Calculations on atomic O adsorbed on Ru(10-15) precovered with 1.2 dmpd per nm² (1.69 nm² cell, dmpd: 2,4-dimethylpentadienyl) with r2SCAN+rVV10//rev-vdW-DF2 (remark: the same calculation in rev-vdW-DF2 missed its lab check on clean surfaces) yield a formation energy (against H2O(g) and H2(g)) of -0.83 eV.
Calculations on atomic Al adsorbed on Al/Co-terminated CoAl(110) precovered with 5.5 P per nm² (surface cell area 0.91 nm²) with RPBE//rev-vdW-DF2 (remark: the same calculation in rev-vdW-DF2 missed its lab check on clean surfaces) yield a formation energy (against Al(s)) of -0.37 eV and a change in adsorption energy from the clean surface (positive if weaker) of -0.02 eV.
With r2SCAN+rVV10//rev-vdW-DF2, we obtain for CHOH(ads) on Ir(111) with an initial acetylacetonate coverage of 3.1 per nm² (1.61 nm² cell, acac: acetylacetonate) (remark: the same calculation in rev-vdW-DF2 missed its lab check on clean surfaces; the layer rearranges into a lower form than its reference; the layer has a lower arrangement that the search missed; the search may have missed a lower arrangement of the layer) a formation energy (against CH4(g), H2O(g) and H2(g)) of 1.95 eV.
Calculations on O-site vacancy in the amorphous phase of SnO₂ (averaged over sites, Fermi level at E_C, chemical potential from ½O₂) with DD-PBE0 (remark: a learned potential made the glass; not checked against measurements; some of its traps are shallow in r2SCAN, and may ionise in a larger cell; at some sites another trap is over 1 eV lower) yield a formation energy (charge 0) of 3.12 eV.
With r2SCAN+rVV10//rev-vdW-DF2, we obtain for Zr(C2H5)CpCl2 adsorbed on Al-terminated D023-ZrAl3(110) (remark: the same calculation in rev-vdW-DF2 missed its lab check; a bond is so stretched that an adsorbate may be little more than its pieces) a formation energy (against Zr(s), CH4(g), HCl(g) and H2(g)) of 1.99 eV.
Calculations on H adsorbed on the Al/Rh-terminated (110) surface of RhAl with 5.9 preadsorbed Cl atoms per nm² (surface cell area 1.01 nm²) with r2SCAN+rVV10//rev-vdW-DF2 (remark: the same calculation in rev-vdW-DF2 missed its lab check on clean surfaces) yield a formation energy (against H2(g)) of -0.47 eV and a change in adsorption energy from the clean surface (positive if weaker) of 0.14 eV.
With r2SCAN+rVV10//rev-vdW-DF2, we obtain for SiHCl₂ adsorbed on Si-terminated MnP-type RhSi(011) (axes b < a < c) precovered with 20.2 Rh per nm² (surface cell area 1.58 nm²) (remark: the same calculation in rev-vdW-DF2 missed its lab check on clean surfaces) a formation energy (against HCl(g), SiH4(g) and H2(g)) of -4.83 eV.
Calculations on vacant O site near the boundary between HfO₂ and GaN(0001) (interface 2 between GaN (N face, (0001̄)) and amorphous HfO₂, 4.7 Å into the HfO₂, 3 Hf nearest neighbours, E_F at VBM (GaN), with respect to O₂ molecules) with r2SCAN (remark: one site in one model; not converged with the cell's size; a lower structure may be missing; not checked against measurements) yield a formation energy (charge +2) of 0.69 eV.
With HISS, we obtain for Si replacing Ga near the interface of Si₃N₄ on the polar GaN surfaces (4.0 Å into the GaN from interface 2, the N face, (000-1), of GaN against Si3N4, at a site bonded to 4 N, Fermi level at the VBM of GaN, against Si and α-Ga) (remark: one site in one model; a hybrid's energy for a metal is a doubtful reference; not checked against measurements) a formation energy (charge +1) of -3.64 eV.
Calculations on the SiCH₃ adsorbate on the silicon-terminated (101̄2) face of TaSi₂ already covered by 11.8 additional silicon atoms per square nanometer (surface cell area 1.53 nm²) with r2SCAN+rVV10//rev-vdW-DF2 (remark: the same calculation in rev-vdW-DF2 missed its lab check on clean surfaces; the surface itself rearranges) yield a formation energy (against CH4(g), SiH4(g) and H2(g)) of -0.30 eV and a change in adsorption energy from the clean surface (positive if weaker) of 0.26 eV.
Calculations on CHCCHCHCO adsorbed on Pt(111) with rev-vdW-DF2 (remark: this method missed its lab check) yield a formation energy (against CH4(g), H2O(g) and H2(g)) of 5.56 eV.
With optB88-vdW//rev-vdW-DF2, we obtain for atomic H adsorbed on Rh(111) precovered with 1.3 hfac per nm² (1.57 nm² cell, hfac: hexafluoroacetylacetonate) (remark: the same calculation in rev-vdW-DF2 missed its lab check on clean surfaces) a formation energy (against H2(g)) of -0.44 eV.